Simulation summary

PBE run on CdHo5IO12 [P1] (remark: 4f moments left out) finished: net spin moment = 0.00 μ_B/atom